First-principles data

r2SCAN predicts that elpasolite Cs2KAlF6 (Fm-3m) has a bulk modulus of 43 GPa.
PBEsol gives GeSi (#24) a bulk modulus of 81 GPa.
HSE06 predicts that C2TaTi3 (#194) has a bulk modulus of 195 GPa.
PBEsol gives As2CuLiSr2 (#187) a bulk modulus of 53 GPa.